First-principles data

formula	space group	case	method	E_surf [J/m^2]
Ca3GeN	Pm-3m	(100) surface	DFT (r2SCAN)	0.77
BaNb2O6	Pbam	(110) surface	DFT (r2SCAN)	0.90
HoNi5Zn7	Imm2	(010) surface, no spin	DFT (r2SCAN)	1.54
(11-23) rhombohedral Al3O3N surface	R-3m, rhombohedral	-	r²SCAN+rVV10	2.51